First-principles data

1. gas-phase reaction Li(iPr-amd) + H2O → Li(OH) + HiPr-amd, iPr-amd: N,N'-diisopropylacetamidinato: CCSD(T)//PBE0-D3(BJ) (remark: not checked against measurements; the saddle lies below the separated products; the reactants first form a complex; the barrier from the reactants' complex may be much higher) enthalpy of activation at 298 K (one step, relative to separated reactants) -64.0 kJ mol⁻¹
2. loss of one F atom from adsorbed PF3 to the Co(0001) surface, leaving PF2* and F*: harmonic transition-state theory on optB88-vdW//rev-vdW-DF2 (remark: the same calculation in rev-vdW-DF2 missed its lab check on barriers) base-10 logarithm of the forward reaction rate constant in s⁻¹ at 200 °C 2.0, base-10 logarithm of the forward reaction rate constant in s⁻¹ at 300 °C 3.9, base-10 logarithm of the forward reaction rate constant in s⁻¹ at 400 °C 5.2, log10 kb (s⁻¹ per site, unit coverages) at 300 °C 4.2, log10 of the reaction probability per gas-surface collision at 300 °C -0.4
3. non-crystalline In–Ga–Zn oxide with [In]:[Ga]:[Zn] = 2:1:1, In atom (bonded to 5 O at 2.04 to 2.42 Å), pristine, quenched model 6: r2SCAN meta-GGA (remark: such values missed their lab check, which had only other elements; a learned potential made the glass) ¹¹⁵In quadrupolar coupling constant C_Q 243 MHz, quadrupolar asymmetry parameter ηQ 0.60
4. a-SiO2 with CH3 bonded to surface Si at 4.1 groups/nm², surface Si atom (bonded to 3 O, and to F of the adsorbate; 1.3 Å below the adsorbate-free surface's top heavy atom) beside reacted ClF3 (split into ClF (with no bond to the surface), CH3F (with CH3 from the slab, with no bond to the surface) and F (on Si)), surface coverage 0.69 nm⁻²: r²SCAN on r²SCAN+rVV10 geometries (remark: one small patch, and a learned potential made the glass; other products may be lower) ground-state QTAIM charge of Si 3.23 e, Bader charge on core-ionised Si, counting the hole's positive charge 3.51 e